Computed values

With r²SCAN+rVV10, we obtain for a film of Sr3GaN3 (10-11) on AgAlTe2 (101) a work of separation of 0.894 J/m², a shortest distance across of 2.12 Å and an interface dipole of -2.41 eV. Calculations on a film of Te (10-10) on ZnTe (110) with r²SCAN+rVV10 with HSE06 band edges yield a valence offset (film less substrate) of 0.149 eV and a conduction offset (film less substrate) of -1.47 eV.